Computed values

Crystal, Space group, System, Method, Result, lab value
MgCdAgInS4, Cm, +1.8% shear strain between [001] and [010], HSE06 hybrid DFT, strong-absorption edge at α = 10 × 10⁴ cm⁻¹ 3.856 eV; optical reflectance for 589 nm light 17.01 %; refractive index at 589 nm 2.394; extinction coefficient k at 589 nm 0.134; refractive index at 193 nm 2.496; extinction coefficient k at 193 nm 1.371, -
tetragonal CaMoO₄, P4/nbm, -, r2SCAN meta-GGA, strong-absorption edge at α = 10 × 10⁴ cm⁻¹ 4.114 eV; optical reflectance for 589 nm light 15.20 %; refractive index at 589 nm 2.278; extinction coefficient k at 589 nm 0.000; refractive index at 193 nm 2.201, "CaMoO4 (powellite, tetragonal, I41/a): refractive index = 1.974 (at 589 nm)"
hexagonal SrO, P6₃/mmc, "(112̄0) plane strained biaxially by +2%, remaining dimensions unchanged", DFT (PBEsol), strong-absorption edge at α = 10 × 10⁴ cm⁻¹ 3.626 eV; optical reflectance for 589 nm light 13.05 %; refractive index at 589 nm 2.131; extinction coefficient k at 589 nm 0.000; refractive index at 193 nm 2.138; extinction coefficient k at 193 nm 0.565, unstrained SrO (Fm-3m): refractive index = 1.867 (at 600 nm)
monoclinic CuNbO₃, P2₁/c, -, PBE0, strong-absorption edge at α = 10 × 10⁴ cm⁻¹ 3.000 eV; optical reflectance for 589 nm light 21.86 %; refractive index at 589 nm 2.756; extinction coefficient k at 589 nm 0.000; refractive index at 193 nm 2.523; extinction coefficient k at 193 nm 0.560, -
BaPb2Te3, P-3m1, -0.5% biaxial strain in the (0001) plane, HSE06 hybrid DFT, strong-absorption edge at α = 10 × 10⁴ cm⁻¹ 2.417 eV; optical reflectance for 589 nm light 37.58 %; refractive index at 589 nm 4.166; extinction coefficient k at 589 nm 0.080; refractive index at 193 nm 0.922; extinction coefficient k at 193 nm 1.375, -
rhombohedral Cd₂Pb₃S₃Se₂, R3̄m, at the lattice parameters of Mg₂Pb₃S₃Se₂, DFT (PBEsol), strong-absorption edge at α = 10 × 10⁴ cm⁻¹ 1.610 eV; optical reflectance for 589 nm light 49.11 %; refractive index at 589 nm 5.012; extinction coefficient k at 589 nm 1.803; refractive index at 193 nm 1.167; extinction coefficient k at 193 nm 1.688, -
ScAl6GaN8, P3m1, "+3.6% uniaxial strain along [0001], other dimensions held", HSE06 hybrid DFT, strong-absorption edge at α = 10 × 10⁴ cm⁻¹ 4.915 eV; optical reflectance for 589 nm light 13.14 %; refractive index at 589 nm 2.137; extinction coefficient k at 589 nm 0.000; refractive index at 193 nm 2.564; extinction coefficient k at 193 nm 0.551, -
cubic SiC₂N₄, Pn3̄m, -, evGW@r2SCAN, strong-absorption edge at α = 10 × 10⁴ cm⁻¹ 8.228 eV; optical reflectance for 589 nm light 3.965 %; refractive index at 589 nm 1.497; extinction coefficient k at 589 nm 0.000; refractive index at 193 nm 1.707; extinction coefficient k at 193 nm 0.000, -
tetragonal Rb₂TlCl₅, I4mm, at the lattice parameters of Cs₂TlCl₅, r2SCAN+D3(BJ), strong-absorption edge at α = 10 × 10⁴ cm⁻¹ 3.414 eV; optical reflectance for 589 nm light 7.206 %; refractive index at 589 nm 1.734; extinction coefficient k at 589 nm 0.000; refractive index at 193 nm 1.661; extinction coefficient k at 193 nm 0.065, -
tetragonal NaF₅, I4₁/amd, -, PBE0-1/3, strong-absorption edge at α = 10 × 10⁴ cm⁻¹ 3.712 eV; optical reflectance for 589 nm light 19.69 %; refractive index at 589 nm 2.596; extinction coefficient k at 589 nm 0.000; refractive index at 193 nm 0.213; extinction coefficient k at 193 nm 1.512, -
tetragonal Mg₂SnSiAs₄, I4̄, -2% biaxial strain parallel to (100), r2SCAN meta-GGA, strong-absorption edge at α = 10 × 10⁴ cm⁻¹ 2.230 eV; optical reflectance for 589 nm light 35.16 %; refractive index at 589 nm 3.895; extinction coefficient k at 589 nm 0.260; refractive index at 193 nm 1.535; extinction coefficient k at 193 nm 2.356, -
rhombohedral Mg₃ZnSTe₃, R3m, -, HSE06 hybrid DFT, strong-absorption edge at α = 10 × 10⁴ cm⁻¹ 3.681 eV; optical reflectance for 589 nm light 18.30 %; refractive index at 589 nm 2.496; extinction coefficient k at 589 nm 0.001; refractive index at 193 nm 2.024; extinction coefficient k at 193 nm 1.937, -
monoclinic InB₂NAsP, Pm, -, DFT (PBEsol), strong-absorption edge at α = 10 × 10⁴ cm⁻¹ 2.333 eV; optical reflectance for 589 nm light 32.67 %; refractive index at 589 nm 3.634; extinction coefficient k at 589 nm 0.342; refractive index at 193 nm 2.165; extinction coefficient k at 193 nm 2.615, -
tetragonal InAl₄As₄Sb, I4̄m2, -, EV93, strong-absorption edge at α = 10 × 10⁴ cm⁻¹ 2.443 eV; optical reflectance for 589 nm light 32.96 %; refractive index at 589 nm 3.690; extinction coefficient k at 589 nm 0.150; refractive index at 193 nm 1.054; extinction coefficient k at 193 nm 2.471, -
monoclinic YLuH₂O₂S₂, Pm, +2.4% biaxial strain parallel to (001), r2SCAN meta-GGA, strong-absorption edge at α = 10 × 10⁴ cm⁻¹ 4.020 eV; optical reflectance for 589 nm light 15.31 %; refractive index at 589 nm 2.285; extinction coefficient k at 589 nm 0.000; extinction coefficient k at 193 nm 1.287, -
MgSiO₃ post-perovskite, -, -2% biaxial strain parallel to (001), HSE06 hybrid DFT, strong-absorption edge at α = 10 × 10⁴ cm⁻¹ 9.003 eV; optical reflectance for 589 nm light 6.752 %; refractive index at 589 nm 1.702; extinction coefficient k at 589 nm 0.000; refractive index at 193 nm 1.819; extinction coefficient k at 193 nm 0.000, "unstrained MgSiO3 (clinoenstatite): refractive index = 1.654 (at 589 nm, single listed index)"
orthorhombic BeZn₃TeS₃, Amm2, -, HSE06 hybrid DFT, strong-absorption edge at α = 10 × 10⁴ cm⁻¹ 4.307 eV; optical reflectance for 589 nm light 17.39 %; refractive index at 589 nm 2.431; extinction coefficient k at 589 nm 0.000; refractive index at 193 nm 3.097; extinction coefficient k at 193 nm 1.605, -
rhombohedral BaSrTl₂I₆, R3, -, r2SCAN meta-GGA, strong-absorption edge at α = 10 × 10⁴ cm⁻¹ 4.181 eV; optical reflectance for 589 nm light 12.10 %; refractive index at 589 nm 2.067; extinction coefficient k at 589 nm 0.000; refractive index at 193 nm 1.510; extinction coefficient k at 193 nm 1.390, -
HfOI2, R3m, -, r2SCAN+rVV10, strong-absorption edge at α = 10 × 10⁴ cm⁻¹ 2.994 eV; optical reflectance for 589 nm light 23.32 %; refractive index at 589 nm 2.863; extinction coefficient k at 589 nm 0.115; refractive index at 193 nm 2.121; extinction coefficient k at 193 nm 1.301, -
tetragonal H₄Pb₂CuO₄Cl₂, P4mm, -, HSE06 hybrid DFT, strong-absorption edge at α = 10 × 10⁴ cm⁻¹ 6.079 eV; optical reflectance for 589 nm light 8.418 %; refractive index at 589 nm 1.817; extinction coefficient k at 589 nm 0.000; refractive index at 193 nm 2.143; extinction coefficient k at 193 nm 0.278, "refractive index = 1.98 (diaboleite, single crystal)"
La2PbI2, R-3m, "+1% biaxial strain in the (001) plane, other dimensions held", DFT-LDA, strong-absorption edge at α = 10 × 10⁴ cm⁻¹ 0.608 eV; optical reflectance for 589 nm light 26.07 %; refractive index at 589 nm 2.269; extinction coefficient k at 589 nm 1.261; refractive index at 193 nm 1.033; extinction coefficient k at 193 nm 1.709, -
chalcopyrite CuGaSe₂, -, -1.6% biaxial strain parallel to (110), r2SCAN meta-GGA, strong-absorption edge at α = 10 × 10⁴ cm⁻¹ 1.927 eV; optical reflectance for 589 nm light 34.28 %; refractive index at 589 nm 3.611; extinction coefficient k at 589 nm 0.847; refractive index at 193 nm 2.134; extinction coefficient k at 193 nm 2.087, "unstrained CuGaSe2 (I-42d): refractive index = 2.97 (single crystal, at 810 nm)"
beta-SnS, Cmcm, uniaxially strained by +0.8% along [010], DFT-LDA, strong-absorption edge at α = 10 × 10⁴ cm⁻¹ 1.290 eV; optical reflectance for 589 nm light 55.84 %; refractive index at 589 nm 5.324; extinction coefficient k at 589 nm 2.870; refractive index at 193 nm 1.050; extinction coefficient k at 193 nm 2.039, "unstrained SnS (orthorhombic): refractive index = 3.6 (single crystal, infrared, extrapolated to zero wavelength, excluding lattice and free-carrier parts, infrared reflection)"
monoclinic Mg₃Nb₂O₈, C2/m, uniaxially strained by -1% along [100], r2SCAN meta-GGA, strong-absorption edge at α = 10 × 10⁴ cm⁻¹ 5.290 eV; optical reflectance for 589 nm light 11.43 %; refractive index at 589 nm 2.022; extinction coefficient k at 589 nm 0.000; refractive index at 193 nm 2.244; extinction coefficient k at 193 nm 1.022, -